{"compound": "Sb2 Sn1 Te4", "space_group": "R-3m", "system": "v_Te^{×} center (3-fold site), 28-atom cell, from the pure elements", "method": "MS2", "remark": "doubtful: it includes the strain energy of another functional's geometry", "defect formation energy [eV]": 1.66}